| crystal | symmetry | system | theory | volume [Å³/atom] |
|---|---|---|---|---|
| Ga7AlS8 | P3m1 | +2% biaxial strain in the (0001) plane | rVV10 | 23 |
| Co4HfGe6 | #121 | -0.5% uniaxial strain along [110] | DFT-PBEsol | 15 |
| MnP-type MoAs | #62 | +1% biaxial strain in the (001) plane | DFT (r2SCAN) | 16 |
| W3B4 | #71 | - | r2SCAN+rVV10 | 10 |